When a full inhibitor layer of aniline (bound by aniline → C6H6N* + ½ H2) on Ru(0001), with a quarter layer of O in hcp hollows (2×2) (1.76 nm² cell, 4.0 molecules per nm²) is calculated with r2SCAN+rVV10 (remark: some protons have moved), the average length of the N–Ru bonds anchoring the molecules to the surface is 2.13 angstrom, the average length of the C–Ru bonds anchoring the molecules to the surface is 2.50 angstrom, the mean fragment charge (Bader) for the largest adsorbed piece of a molecule is -0.33 e and the change in the cell's dipole moment from the uninhibited surface (positive if its positive end points outward) is 1.84 e Å.